Simulation summary

BaP4Te2 [Pnma] | r2SCAN+rVV10 and r2SCAN | ⟨ħω_LO⟩: 13 meV
M'-HoO4Ta | r²SCAN | ⟨ħω_LO⟩: 71 meV
MgIn2Te4 [I-4] | r2SCAN+rVV10 and r2SCAN | ⟨ħω_LO⟩: 22 meV
As2BaSi [#122] | r2SCAN+rVV10 and r2SCAN | ⟨ħω_LO⟩: 22 meV